{"compound": "surface reaction in which Rh(chd)* and O* give Rh* and cyclo[CH(O)CHCH₂CH₂CHCH]* on a Rh(100) slab", "system": "chd: 1,3-cyclohexadiene", "method": "rev-vdW-DF2", "remark": "the saddle is only one stage's, and another may be higher; a lower path, on which other bonds change too, may exist; the barrier may be too low, as DFT didn't follow the whole path; the barrier may be far too high, as the path may not begin at the reactant's lowest pose; DFT didn't follow the whole path", "Rh-C bond length in the transition state (breaking bond) [Å]": 3.37, "transition-state C–O distance for the bond being formed [Å]": 1.46, "transition-state imaginary-mode wavenumber with immobile slab atoms, sign dropped [1/cm]": 32, "q_ads(TS), net Bader charge [e]": -0.52, "ZPE correction to the forward barrier [eV]": 0.09}